* O/Hf(0001) (single adatom): r2SCAN+rVV10 (remark: not checked against measurements; the slab's magnetism may be an artefact) adatom adsorption energy E_ads (gas-phase atom as zero, negative if bound) -9.211 eV